[r2SCAN+rVV10 with HSE06 band edges] I-42d CdGeAs2(110) on I-42d AgInS2(110) (remark: not checked against measurements): valence band offset E_v(CdGeAs2) − E_v(AgInS2) = 0.93 eV, conduction band offset E_c(CdGeAs2) − E_c(AgInS2) = -0.07 eV
[r2SCAN+rVV10 with HSE06 band edges] R-3 CaPdF6(01-12) covered by Pmc21 AlGaN2(100) [wurtzite (11-20)]: valence band offset E_v(AlGaN2) − E_v(CaPdF6) = 2.66 eV, conduction band offset E_c(AlGaN2) − E_c(CaPdF6) = 2.61 eV
[r2SCAN+rVV10 with HSE06 band edges] Fd-3m zinc gallate (100) covered by I-42m Cu2CdGeTe4(001): valence band offset E_v(Cu2CdGeTe4) − E_v(ZnGa2O4) = 3.25 eV, conduction band offset E_c(Cu2CdGeTe4) − E_c(ZnGa2O4) = -0.64 eV
[r2SCAN+rVV10 with HSE06 band edges] I4/mcm Ba3TiS5(001) on Pnma SrHfO3(010): valence band offset E_v(Ba3TiS5) − E_v(SrHfO3) = 3.30 eV, conduction band offset E_c(Ba3TiS5) − E_c(SrHfO3) = -0.23 eV
[r2SCAN+rVV10 with HSE06 band edges] Fm-3m magnesium oxide (100) covered by Fm-3m magnesium silicide (110): valence band offset E_v(Mg2Si) − E_v(MgO) = 3.33 eV, conduction band offset E_c(Mg2Si) − E_c(MgO) = -2.82 eV
[HSE06] I-42d silver indium telluride (001) covered by F-43m indium antimonide (100), lattice match 2 (remark: not checked against measurements): valence band offset E_v(InSb) − E_v(AgInTe2) = 0.14 eV, conduction band offset E_c(InSb) − E_c(AgInTe2) = -0.58 eV
[r2SCAN+rVV10 with HSE06 band edges] Fm-3m rubidium hexachlorotellurate (100) covered by Fm-3m lanthanum nitride (100): valence band offset E_v(LaN) − E_v(Rb2TeCl6) = 1.92 eV, conduction band offset E_c(LaN) − E_c(Rb2TeCl6) = -0.51 eV
[r2SCAN+rVV10 with HSE06 band edges] P-4m2 Si3Ge(210) [diamond structure (310)] on P42/mnm GeO2(100): valence band offset E_v(Si3Ge) − E_v(GeO2) = 3.64 eV, conduction band offset E_c(Si3Ge) − E_c(GeO2) = 0.72 eV
[r2SCAN+rVV10 with HSE06 band edges] P-4m2 InGaSb2(001) [zincblende (100)] covered by P4/nmm thorium oxysulfide (001): valence band offset E_v(ThOS) − E_v(InGaSb2) = -2.13 eV, conduction band offset E_c(ThOS) − E_c(InGaSb2) = -0.40 eV
[r2SCAN+rVV10 with HSE06 band edges] P4/nmm thorium oxyselenide (001) covered by F-43m LiAlGe(110): valence band offset E_v(LiAlGe) − E_v(ThOSe) = 1.49 eV, conduction band offset E_c(LiAlGe) − E_c(ThOSe) = 0.51 eV
[r2SCAN+rVV10 with HSE06 band edges] P4/ncc tristrontium silicate (110) covered by Pbcm lead(II) oxide (100): valence band offset E_v(PbO) − E_v(Sr3SiO5) = -0.12 eV, conduction band offset E_c(PbO) − E_c(Sr3SiO5) = -2.83 eV
[r2SCAN+rVV10 with HSE06 band edges] P-3m1 SrMg2N2(0001) on Fm-3m Xe(100): valence band offset E_v(SrMg2N2) − E_v(Xe) = 4.39 eV, conduction band offset E_c(SrMg2N2) − E_c(Xe) = 0.36 eV